Simulation summary

Formula; System; Method; Remark; log10 of the equilibrium site occupancy (fraction of sites) by the intact molecule at 250 °C, neglecting reactions
amorphous SiO₂ film surface with an areal OH density of 4.1/nm²; "tetrakis(dimethylamido)zirconium adsorbed on a full inhibitor layer of acetic acid (bound by AcOH + OH* → C2H3O2* + H2O; 3.4 per nm²), less one molecule per cell,, 10 Pa gas pressure, 1.45 nm² cell"; transition-state theory on HSE06-D3(BJ)//r²SCAN+rVV10; "not checked against measurements; one patch of a glass that a learned potential made; the slab has a lower form; with estimated vibrations"; -10.4